We ran DFT (r2SCAN) on Hf substituting for Ti in Sr3Ti2AlO9 [P-3m1] (1 in 6) and found that its lattice constant a is 5.507 Å, its lattice constant c is 6.749 Å, its mean distance from the doped site to its 6 nearest neighbours is 2.041 Å and its change in volume per atom is 1.870 %.
We ran r²SCAN+D3(BJ) on copper at the manganese position in Ag₂MnI₄ [P4̄2m, no. 111] (1 out of 4) and found that its lattice constant a is 6.412 Å, its lattice constant c is 6.036 Å, its mean distance from the doped site to its 4 nearest neighbours is 2.687 Å and its change in volume per atom is -1.886 %.
We ran DFT (r2SCAN) on Y₂Pd₃AgAl₄ [C222, no. 21] and found that its lattice constant a is 5.906 Å, its lattice constant b is 5.923 Å and its lattice constant c is 10.70 Å.
When vanadium at the strontium position in NaCl-type SrO (1 out of 16) is calculated with DFT-PBEsol, the lattice constant a is 5.078 Å, the mean distance from the doped site to its 6 nearest neighbours is 2.351 Å and the change in volume per atom is -3.245 %.